r2SCAN+U run on K3PuP2O8 (space group P21/m, #11) finished: E_hull = 0.0 meV per atom, ρ = 4.55 g/cm3